{"compound": "tetragonal Pb3SnTi2O9", "space_group": "P4mm", "method": "HISS", "volume [Å^3/atom]": 13}